trigonal C4 Nb2 Ti1 W1 in P3m1 / hybrid DFT (HSE06) / computed band gap: 0.00 eV